r2SCAN+rVV10 predicts that rhombohedral MgIn2SnBr6 in R3 has an average Bader charge of Mg of 1.71 e, an average Bader charge of In of 0.76 e, an average Bader charge of Sn of 1.23 e and an average Bader charge of Br of -0.74 e.
r2SCAN+rVV10 gives tetragonal K8CaTe6 in I-42m an average Bader charge of K of 0.77 e, an average Bader charge of Ca of 1.46 e and an average Bader charge of Te of -1.27 e.